Compound, Space group, Case, Theory, Remark, Result
quartz (silica), #154, "O-site C neighboring a Cu interstitial defect, total magnetic moment 1 μB for q = +2 and 2 μB for q = +1", DD-r2SCAN, may be a broken-symmetry spin state; the spin is unsure, mass-weighted displacement ΔQ between the charge states (+2/+1) 6.38 amu^½ Å; largest displacement of an atom between the charge states (+2/+1) 0.73 Å
monoclinic zirconia, #14, "C interstitial defect, total magnetic moment 1 μB for q = -1 and 0 μB for q = -2, metastable configuration at q = -1", r²SCAN, one charge is never the lowest (negative U), mass-weighted displacement ΔQ between the charge states (-1/-2) 2.17 amu^½ Å; largest displacement of an atom between the charge states (-1/-2) 0.25 Å
wurtzite gallium nitride, #186, "Ga-site In neighboring a missing Ga atom, total magnetic moment 2 μB for q = -1 and 1 μB for q = -2, metastable configuration at q = -2", DD-r2SCAN, -, mass-weighted displacement ΔQ between the charge states (-1/-2) 1.68 amu^½ Å; largest displacement of an atom between the charge states (-1/-2) 0.10 Å
V_O defect in the interface region of Al2O3 on Si(001), -, "5.3 Å from the lower Si(001) interface (interface 2) into the amorphous Al2O3, bonded to 3 Al atoms", HSE06, one site in one model; a metastable level; this method missed its lab check; includes rebonding, mass-weighted displacement ΔQ between the charge states (+1/0) 9.9 amu^½ Å
oxygen vacancy near the a-La2O3/a-SiO2 interface, -, "z = 4.6 Å into a-SiO2 (z = 0 at interface 2), bonding neighbors: 2 Si", HSE06, one site in one model; this method missed its lab check; includes rebonding, mass-weighted displacement ΔQ between the charge states (0/-2) 13.5 amu^½ Å
baddeleyite-type hafnium oxide, -, "O-site C neighboring a missing O atom, first O site 4-coordinate by Hf, mean 2.20 Å, second O site 3-coordinate by Hf, mean 2.08 Å, spin-only moments 1 μB (charge +3) and 0 μB (charge +2), charge +3 in a higher-lying local minimum", HISS, it has rearranged away from the named sites; one charge is never the lowest (negative U), mass-weighted displacement ΔQ between the charge states (+3/+2) 3.38 amu^½ Å; largest displacement of an atom between the charge states (+3/+2) 0.16 Å
diamond cubic silicon, #227, "substitutional Te impurity neighboring a C interstitial defect, total magnetic moment 1 μB for q = +1 and 0 μB for q = 0", HISS, -, mass-weighted displacement ΔQ between the charge states (+1/0) 1.04 amu^½ Å; largest displacement of an atom between the charge states (+1/0) 0.11 Å
beta-gallium oxide, #12, "Ga-site Be, Ga sublattice position coordinated by 4 O atoms, mean separation 1.84 Å, total spin magnetization 1 μB (charge state 0), 0 μB (charge state -1)", HISS, -, mass-weighted displacement ΔQ between the charge states (0/-1) 3.06 amu^½ Å; largest displacement of an atom between the charge states (0/-1) 0.39 Å